Simulation summary

| Formula | Symmetry | Theory | Remark | Result |
|---|---|---|---|---|
| Sr₃Mg₃In₈ | Immm, #71 | r²SCAN | - | real permittivity ε′ at 633 nm -4.5; imaginary permittivity ε″ at 633 nm 30 |
| Ce₃PrPm₂N₆ | C2/m, #12 | r²SCAN | - | electron occupation of the 5d subshell per promethium atom 1.5; Pm 5d-band center vs. EF (occupied states) -2.67 eV; electron occupation of the 2p subshell per nitrogen atom 4.0; N 2p-band center vs. EF (occupied states) -2.77 eV |
| Ti2Fe3Pt4 | C2/m | r²SCAN | - | electric field gradient (EFG) Vzz at titanium nuclei 1.22 ×10²¹ V/m²; titanium electric field gradient (EFG) asymmetry parameter 0.08; abs(CQ) for Ti 7.28 MHz; frequency of the uppermost Ti NQR line 1.56 MHz |
| SrPuO₂(TeO₃)₂ | C2/m, #12 | r2SCAN+rVV10 | - | electron effective mass m* 7.10 m0 |
| La₅Ru₂Bi | I4/mcm, #140 | r²SCAN | - | interband ε2 at 0.5 eV 77; interband ε2 at 0.75 eV 42; interband ε2 at 1 eV 22; interband ε2 at 1.25 eV 17; interband ε2 at 1.5 eV 16; interband ε2 at 2 eV 18 |
| Ni2GaAl | P4/mmm | r²SCAN | metallic, and in good metals electrons carry most of the heat | electronic heat conductivity λe at 300 K by the Wiedemann–Franz–Lorenz law 97 W m-1 K-1; ratio of bulk modulus to shear modulus 2.61; longitudinal sound velocity vL 5.98 km s⁻¹; transverse elastic wave velocity vt 3.01 km s⁻¹; average sound velocity 3.38 km s⁻¹; characteristic Debye temperature Θ 442 K; glass limit of κ_lat 1.3 W m-1 K-1 |
| ordered Rb₀.₅K₀.₅Se₀.₅S₀.₅ | P3m1, #156 | r2SCAN+rVV10 | - | electron density-of-states effective mass 0.63 m0; NC (300 K) 1.2e+19 cm^-3; energy separation between the two lowest conduction bands 2.27 eV; hole effective mass 2.3 m0; DOS effective mass m*_DOS (holes) 3.9 m0; effective density of states for holes at T = 300 K 2e+20 cm^-3 |
| C₁₄H₁₁F₆N₂OP | P-1, #2 | r2SCAN+rVV10 | - | electric field gradient (EFG) Vzz at phosphorus nuclei -0.42 ×10²¹ V/m²; phosphorus electric field gradient (EFG) asymmetry parameter 0.80; electric field gradient (EFG) Vzz at oxygen nuclei -13.8 ×10²¹ V/m²; oxygen electric field gradient (EFG) asymmetry parameter 0.48; abs(CQ) for O 8.55 MHz; frequency of the uppermost O NQR line 2.46 MHz |
| Hf6NiAl2 | P-62m | r²SCAN | - | average imaginary part of the interband relative permittivity (800–2500 nm) 25 |
| ScCo₃B | Pm-3m, #221 | r²SCAN | - | heat of formation -0.27 eV per atom |
| Ba₄B₁₁O₂₀F | Cmc2₁, #36 | r²SCAN | - | electric field gradient (EFG) Vzz at fluorine nuclei -0.50 ×10²¹ V/m²; fluorine electric field gradient (EFG) asymmetry parameter 0.94 |
| ScPd₉In₂ | P4/mmm, #123 | r²SCAN | metallic, and in good metals electrons carry most of the heat | ratio of bulk modulus to shear modulus 3.36; longitudinal sound velocity vL 4.56 km s⁻¹; transverse elastic wave velocity vt 2.11 km s⁻¹; average sound velocity 2.37 km s⁻¹; characteristic Debye temperature Θ 281 K; glass limit of κ_lat 0.77 W m-1 K-1 |
| CsLaSnSe₃ | P2₁/m, #11 | HSE06 | - | computed bandgap 1.51 eV |
| CrRhTiO₆ | P4₂nm, #102 | r2SCAN+U | - | resistivity–mean free path product along the worst axis 171 ×10⁻¹⁶ Ω m²; transport spin polarization Pt 100 % |
| MgZr₅Sb₃ | P6₃/mcm, #193 | r²SCAN | metallic, and in good metals electrons carry most of the heat | ratio of bulk modulus to shear modulus 1.78; longitudinal sound velocity vL 5.17 km s⁻¹; transverse elastic wave velocity vt 2.93 km s⁻¹; average sound velocity 3.26 km s⁻¹; characteristic Debye temperature Θ 348 K; glass limit of κ_lat 0.79 W m-1 K-1 |
| Cu4GaTe5 | R3m | r2SCAN+rVV10 | - | real permittivity ε′ at 633 nm 0.34; imaginary permittivity ε″ at 633 nm 3.3 |
| CaCrAs₂ | R-3m, #166 | r²SCAN | - | dNN(Cr–As) 2.57 angstrom; dNN(Ca–As) 2.95 angstrom |
| GdNi₄B | P6/mmm, #191 | r²SCAN | - | electron occupation of the 5d subshell per gadolinium atom 2.3; Gd 5d-band center vs. EF (occupied states) -3.06 eV; electron occupation of the 4f subshell per gadolinium atom 7.1; Gd 4f-band center vs. EF (occupied states) -4.80 eV; electron occupation of the 3d subshell per nickel atom 8.8; Ni 3d-band center vs. EF (occupied states) -2.15 eV |
| Yb₆NpO₁₂ | R-3, #148 | r²SCAN | - | electron density-of-states effective mass 8.0 m0; NC (300 K) 5.7e+20 cm^-3; energy separation to the next conduction band of the same spin 0.03 eV; ΔE from CBM to opposite-spin CBM 1.25 eV; hole effective mass 9.9 m0; DOS effective mass m*_DOS (holes) 12 m0 |
| Sc₃Zr₂Ag | P4/mmm, #123 | r²SCAN | - | free-carrier plasma frequency 3.28 eV; r.m.s. Fermi speed 2.92 ×10⁵ m/s; ρ0 × λ 14.7 ×10⁻¹⁶ Ω m²; smallest intraband plasma frequency 2.65 eV; maximum plasma frequency 3.55 eV; resistivity scaling figure of merit ρλ for the best axis 12.8 ×10⁻¹⁶ Ω m² |
| Mg₆PtAg₅ | Cmmm, #65 | r²SCAN | - | Pt 5d projected DOS at the Fermi level (states/eV per Pt atom) 0.18; Ag 4d projected DOS at the Fermi level (states/eV per Ag atom) 0.029 |
| Rb₅PuO₆ | C2/m, #12 | r2SCAN+U | - | E_above_hull 0.0 meV atom⁻¹; crystal density 5.23 g/cm^3 |
| FeNi₅Ir₂ | Pbam, #55 | r²SCAN | - | heat of formation -0.03 eV per atom |
| RbBiCuCl₆ | C2, #5 | r2SCAN+rVV10 | - | average volume per atom 30.6 A^3/atom |